Computed values

Q: What does RPBE ΔSCF on r2SCAN+rVV10 geometries give for a surface Mo atom (bonded to H, O and 10 Mo; 1.1 Å below the adsorbate-free surface's top heavy atom) beside the adsorbed product of the step NH3 → NH2* + H* (NH3 dissociates at a bond to H) on Mo(110) slab with a p(2×1) array of O adatoms in threefold-coordinated hollows (½ monolayer) (adsorption density 0.89 nm⁻²) (remark: the product may have lower forms)?
A: The Fermi-referenced Mo 3d5/2 XPS binding energy calibrated to a single measured peak is 228.06 eV and the Mo 3d5/2 relative binding energy (substrate line set to zero) is 0.16 eV.

Task: estimate the RPBE ΔSCF on r2SCAN+rVV10 geometries result for a Mo atom (in C5MoO5; bonded to 5 C, and to 4 W of the surface) of reacted Mo(CO)6 (split into C5MoO5 (on W) and CO (on W)) on uncovered (110) face of tungsten (adsorption density 0.88 nm⁻²) (remark: its lab check passed, but had no case like this; its calibration, in a metal, may not carry over; other products may be lower; less sure for a transition metal in a compound).
Answer: Fermi-referenced Mo 3d5/2 XPS binding energy calibrated to a single measured peak 227.72 eV